First-principles data

Formula	Case	Method	Remark	Zn-O distance at the transition state (a bond that the reaction forms) [Å]	C-Cu distance at the transition state (a bond that the reaction forms) [Å]	Zn-C distance at the transition state (a bond that the reaction breaks) [Å]	Lower bound on the transition state's imaginary frequency [cm-1]
bare Cu2O(111)	reaction ZnEt2 → ZnEt* + Et* (dissociative adsorption), simulation box cross-sectional area: 1.24 nm2	r2SCAN+rVV10	the reference surface relaxed to a lower form	2.08	2.00	2.15	464